First-principles data

## InGaN2 [P-4m2]
SevenNet-l3i5+D3(BJ) (machine-learned potential) results
B_0: 153 GPa

## W₂MoN₃ [P3m1]
RPBE results
density of electronic states g(E) within roughly 0.4 eV on either side of the Fermi level: 0.685 states/eV per atom